{"formula": "IrPdLiF6", "sg": "No. 163", "xc": "r2SCAN meta-GGA", "electrons per atom (filled shells, Pd 4d)": 8.4, "band centre from the valence band top (filled shells, Pd 4d) [eV]": -2.28, "electrons per atom (filled shells, Ir 5d)": 6.9, "band centre from the valence band top (filled shells, Ir 5d) [eV]": -1.98, "electrons per atom (filled shells, F 2p)": 5.6, "band centre from the valence band top (filled shells, F 2p) [eV]": -5.27}
{"formula": "ZnNa2Ge2Se6", "sg": "No. 140", "xc": "r2SCAN+rVV10", "quadrupole coupling size (Zn) [MHz]": 3.44, "highest NQR line (Zn) [MHz]": 1.03, "field gradient Vzz (Ge) [×10²¹ V/m²]": 4.29, "field gradient's asymmetry (Ge)": 0.65, "quadrupole coupling size (Ge) [MHz]": 20.3, "highest NQR line (Ge) [MHz]": 3.27}
{"formula": "Zn2Cu2La", "sg": "No. 139", "xc": "r2SCAN meta-GGA", "colour CIELAB (L*)": 82, "colour CIELAB (a*)": 4, "colour CIELAB (b*)": 3, "colour CIELAB (C*)": 5}
{"formula": "NpTe2", "sg": "No. 129", "xc": "r2SCAN+rVV10", "volume [Å³/atom]": 30}
{"formula": "Ba3Er2O5F2", "sg": "I4/mmm", "xc": "r2SCAN meta-GGA", "hole mass (in the ab plane) [m_e]": 0.88}
{"formula": "Ag3Cu8Y", "sg": "No. 160", "xc": "r2SCAN meta-GGA", "plasma frequency [eV]": 3.82, "rms Fermi velocity [×10⁵ m/s]": 4.65, "resistivity times mean free path [×10⁻¹⁶ Ω m²]": 18.7, "lowest plasma frequency [eV]": 3.63, "highest plasma frequency [eV]": 4.17, "resistivity times mean free path along best axis [×10⁻¹⁶ Ω m²]": 18.5}
{"formula": "ZrCoNiZn", "sg": "F-43m", "xc": "r2SCAN meta-GGA", "nearest neighbours (Co–Zn) [Å]": 2.62, "nearest neighbours (Zr–Co) [Å]": 2.62, "nearest neighbours (Zr–Ni) [Å]": 2.62}
{"formula": "Sr3Fe2RhO9", "sg": "P4/mmm", "xc": "r2SCAN+U", "net moment [μB/atom]": 0.7}
{"formula": "MnRu2Si", "sg": "No. 123", "xc": "r2SCAN meta-GGA", "plasma frequency [eV]": 3.55, "rms Fermi velocity [×10⁵ m/s]": 4.47, "resistivity times mean free path [×10⁻¹⁶ Ω m²]": 18.5, "lowest plasma frequency [eV]": 3.50, "highest plasma frequency [eV]": 3.65, "resistivity times mean free path along best axis [×10⁻¹⁶ Ω m²]": 15.8}
{"formula": "Au2NiMg4", "sg": "No. 166", "xc": "r2SCAN meta-GGA", "permittivity at 633 nm (ε1)": -12, "permittivity at 633 nm (ε2)": 15}
{"formula": "cobalt niobate (CoNb2O6)", "sg": "No. 136", "xc": "HSE06 hybrid DFT", "calculated band gap [eV]": 3.1}
{"formula": "SnIn3Pt2Ba2", "sg": "No. 8", "xc": "r2SCAN meta-GGA", "permittivity at 633 nm (ε1)": -1.7, "permittivity at 633 nm (ε2)": 15}